Simulation summary

formula  symmetry  case  theory  remark  result
Ge  Fd-3m  interstitial Cu at the 30° Shockley partial, Burgers vector 1/6⟨112⟩, line along ⟨110⟩, glide plane (111), core structure: glide set, with its core atoms paired along the line, one defect per 16.1 Å of line  r²SCAN  -  nearest-neighbor distance of Cu at the dislocation core, charge state -1 2.31 angstrom; Löwdin Q(Cu), core site, charge state -1 0.73 e; distance of the lowest-energy site from the dislocation core centre, charge state -1 1.0 angstrom; percentage excess in Voronoi volume, in the pristine core, at its preferred site in charge state -1 1.6 %
GaAs  F-43m  interstitial Cu at the Ga core of the 30° Shockley partial, Burgers vector 1/6⟨112⟩, line along ⟨110⟩, glide plane (111), core structure: glide set, with its core atoms paired along the line, one defect per 16.0 Å of line  r²SCAN  -  nearest-neighbor distance of Cu at the dislocation core, charge state +1 2.5 angstrom; Löwdin Q(Cu), core site, charge state +1 0.73 e; distance of the lowest-energy site from the dislocation core centre, charge state +1 0.5 angstrom; percentage excess in Voronoi volume, in the pristine core, at its preferred site in charge state +1 3.1 %
single extra Cu atom in B- and P-containing silicate glass (BPSG) with 3 B and 2 P per 14 Si  -  charge state +2, averaged over the lowest-energy site in each cell  r²SCAN  this method missed its lab check; the glass is a bond-switching model  nearest-neighbor distance of Cu 1.83 angstrom
interstitial Cu atom in organosilicate glass (SiCOH) with CH3:Si = 1:1  -  charge state 0, averaged over the lowest-energy site in each cell  r²SCAN  this method missed its lab check; the glass is a bond-switching model  nearest-neighbor distance of Cu 1.53 angstrom